DFT results

At the HISS level, a substitutional nitrogen impurity (N_O) in an amorphous oxide of In and Ga in the atomic ratio 1:5 (avg. over sites) (remark: a learned potential made the glass; not checked against measurements, and a related check on crystals missed) shows a V_O filling energy per ½N2 (charge 0 vacant, -1 occupied, εF at the CBM, negative if energy is released) of -1.16 eV.

According to DD-PBE0, Cl on O's site in amorphous Ga-Zn oxide (Ga:Zn = 5:1) (at an O site originally bonded to Ga at 1.85 Å, Ga at 1.85 Å, Ga at 1.89 Å) (remark: a learned potential made the glass; not checked against measurements; one site in one model; a lower form of another sort isn't counted) has a V_O filling energy per ½Cl2 (charge 0 vacant, +1 occupied, εF at the CBM, negative if energy is released) of 0.52 eV and a V_O filling energy per ½Cl2 (charge +2 vacant, +1 occupied, εF at the CBM, negative if energy is released) of -0.82 eV.

At the DD-PBE0 level, substitutional Cl at the O site in a-InGaZnO with In:Ga:Zn = 1:1:2 (local environment of the original O: three Zn–O bonds (1.93, 2.01, 2.11 Å), one In–O bond (2.08 Å)) (remark: a learned potential made the glass; not checked against measurements; one site in one model; includes a lasting rearrangement of the glass) shows a V_O filling energy per ½Cl2 (charge 0 vacant, +1 occupied, εF at the CBM, negative if energy is released) of -1.16 eV.